Computed values

1. PbZnSeTe (R3m): DFT (PBEsol) ρ<sub>calc</sub> 7.841 g/cm3, nearest-neighbor distance averaged over all atoms 2.839 Å, lattice parameter a 4.132 Å, c lattice constant 20.59 Å, average distance from the Zn site to its 6 nearest neighbors 2.786 Å